{"compound": "regular silicon-silicon bond near the interface of Si4O5N2 on Si(001)", "system": "1.0 Å into the Si from interface 1, total charge 0, reaction: among the atoms of Si-Si + HCl, a step that breaks Si-Si and Cl-H and forms Si-H, Si-Cl and Si-H", "method": "r²SCAN+rVV10", "remark": "one path at one site in one model; a more direct path may be much lower; not checked against measurements", "energy of the transition state relative to the neutral site alone and HCl in the gas [eV]": 0.56}
{"compound": "O vacancy near the interface of HfO2 on SiO2 on Si(001)", "system": "0.3 Å into the Si from interface 1, the upper (001) face of Si against SiO2, total charge 0, reaction: among the atoms of Si-Si + HCl, a step that breaks Si-Si, Hf-Cl and O-H and forms Si-H, Si-Cl and Si-H", "method": "RPBE", "remark": "one path at one site in one model; a more direct path may be much lower; an end point may not be fully relaxed; more than one step, with one saddle converged; not checked against measurements", "energy of the transition state relative to the neutral site alone and HCl in the gas [eV]": 1.51}